First-principles data

Within r²SCAN, orthorhombic tungsten monophosphide (+4.5% biaxial strain in the (001) plane, other dimensions held) is found to have an average DOS within approximately ±0.2 eV of the Fermi level of 0.488 states/eV per atom, an elastic strain energy of 74.42 meV atom⁻¹ and a mean biaxial stress (tension positive) of 16.08 GPa. Within MS2, CuAl$_{5}$ (P2/m) is found to have an average DOS within approximately ±0.2 eV of the Fermi level of 0.370 states/eV per atom. Within GGA-PBEsol, PtNiCuAl$_{3}$ (P3m1) (+2.4% uniaxial strain along [1-100]) is found to have an average DOS within approximately ±0.2 eV of the Fermi level of 0.253 states/eV per atom, a direction-averaged ω$_{p}$ of 6.112 eV, a product of resistivity and electron mean free path, averaged over directions of 11.75 10⁻¹⁶ Ω m² and a stress along the uniaxial loading direction (positive for tension) of 2.835 GPa. Within LDA, TiCo$_{4}$Al$_{3}$ (I4/mmm) is found to have an average DOS within approximately ±0.2 eV of the Fermi level of 0.824 states/eV per atom, a largest atomic spin magnetic moment of 0.000 Bohr magnetons and a spin polarisation near the Fermi level of 18.49 %. LaAuAl (P-62m) was studied in r2SCAN+rVV10+SOC, where its average DOS within approximately ±0.2 eV of the Fermi level equals 0.419 states/eV per atom. Zr$_{4}$AlSiN$_{2}$ (P$\bar{6}$m2) was studied in GGA-PBEsol, where its average DOS within approximately ±0.2 eV of the Fermi level equals 0.392 states/eV per atom, its isotropic shear modulus μ (Hill approximation) equals 97.50 GPa, its Young's modulus (Voigt–Reuss–Hill average) equals 243.7 GPa, its elastic stiffness c11 equals 270.2 GPa, its elastic stiffness c12 equals 89.57 GPa and its elastic stiffness c13 equals 118.5 GPa. Within HSE, BaInZn$_{2}$Ge (Imm2) is found to have an average DOS within approximately ±0.2 eV of the Fermi level of 0.196 states/eV per atom. SrCuIn2Ge (I4mm) was studied in optB88-vdW, where its average DOS within approximately ±0.2 eV of the Fermi level equals 0.252 states/eV per atom. HfTaNbIr (F$\bar{4}$3m) was studied in mBEEF, where its average DOS within approximately ±0.2 eV of the Fermi level equals 0.776 states/eV per atom and its mean carrier speed at the Fermi energy equals 3.644 10⁵ m/s. Sc$_{2}$Ru$_{3}$Ni (R$\bar{3}$m) was studied in LAK, where its average DOS within approximately ±0.2 eV of the Fermi level equals 0.560 states/eV per atom. Within LDA+SOC, Ni$_{2}$AgIn (P4/mmm) is found to have an average DOS within approximately ±0.2 eV of the Fermi level of 0.321 states/eV per atom. Within vdW-DF3-opt2, Y$_{3}$PTe$_{2}$ (P$\bar{3}$m1) is found to have an average DOS within approximately ±0.2 eV of the Fermi level of 0.458 states/eV per atom. AgSi (P2$_{1}$/m) was studied in r²SCAN, where its average DOS within approximately ±0.2 eV of the Fermi level equals 0.231 states/eV per atom, its mean carrier speed at the Fermi energy equals 9.406 10⁵ m/s, its direction-averaged ω$_{p}$ equals 5.757 eV and its product of resistivity and electron mean free path, averaged over directions equals 15.22 10⁻¹⁶ Ω m². Within optB86b-vdW, Co$_{3}$PdGeSi$_{3}$ (R3) is found to have an average DOS within approximately ±0.2 eV of the Fermi level of 0.437 states/eV per atom. Ca$_{2}$AgPt$_{3}$ (R$\bar{3}$m) was studied in AM05, where its average DOS within approximately ±0.2 eV of the Fermi level equals 0.551 states/eV per atom. Within HSE, BaLuTe$_{2}$ (R$\bar{3}$m) (on the lattice of BaLaTe2) is found to have an average DOS within approximately ±0.2 eV of the Fermi level of 0.485 states/eV per atom and a mean carrier speed at the Fermi energy of 5.343 10⁵ m/s. FeCo2PdN (P4/mmm) (+2.25% shear strain between [110] and [001]) was studied in OFR2, where its average DOS within approximately ±0.2 eV of the Fermi level equals 0.657 states/eV per atom, its spin polarisation near the Fermi level equals -60.08 %, its largest atomic spin magnetic moment equals 2.781 Bohr magnetons, its elastic strain energy equals 1.445 meV atom⁻¹ and its shear stress σ$_{s}$ equals 1.785 GPa. Within r²SCAN, europium dicarbide (EuC$_{2}$) (I4/mmm) (remark: doubtful: the average over energy may be far from the value at the Fermi level itself, and can even change the other way) is found to have an average DOS within approximately ±0.2 eV of the Fermi level of 1.536 states/eV per atom, a mean carrier speed at the Fermi energy of 0.809 10⁵ m/s and a spin polarisation near the Fermi level of 93.32 %. Pt$_{3}$Pd (I4/mmm) was studied in vdW-DF-C09, where its average DOS within approximately ±0.2 eV of the Fermi level equals 1.802 states/eV per atom and its mean carrier speed at the Fermi energy equals 3.113 10⁵ m/s. Within GGA-PBEsol, GaGe$_{2}$Sb (I$\bar{4}$2d) is found to have an average DOS within approximately ±0.2 eV of the Fermi level of 0.037 states/eV per atom, an isotropic shear modulus μ (Hill approximation) of 34.20 GPa, a Young's modulus (Voigt–Reuss–Hill average) of 85.20 GPa, an elastic stiffness c11 of 87.94 GPa, an elastic stiffness c12 of 40.54 GPa and an elastic stiffness c13 of 38.99 GPa. Within GGA-PBEsol, NiIn$_{2}$ (Fm$\bar{3}$m) is found to have an average DOS within approximately ±0.2 eV of the Fermi level of 0.446 states/eV per atom, a mean carrier speed at the Fermi energy of 9.667 10⁵ m/s, an isotropic shear modulus μ (Hill approximation) of 39.42 GPa, a Young's modulus (Voigt–Reuss–Hill average) of 103.7 GPa, an elastic stiffness c11 of 153.0 GPa and an elastic stiffness c12 of 63.44 GPa. Within HISS, CaMgAu2 (P4/mmm) (+3.6% shear strain between [100] and [001]) is found to have an average DOS within approximately ±0.2 eV of the Fermi level of 0.330 states/eV per atom, a mean carrier speed at the Fermi energy of 9.334 10⁵ m/s, an elastic strain energy of 2.193 meV atom⁻¹ and a shear stress σ$_{s}$ of 0.951 GPa. AlNb$_{2}$B$_{6}$ (P6/mmm) was studied in r²SCAN, where its average DOS within approximately ±0.2 eV of the Fermi level equals 0.236 states/eV per atom. In3As2 (P-3m1) was studied in PBEsol+D3, where its average DOS within approximately ±0.2 eV of the Fermi level equals 0.342 states/eV per atom.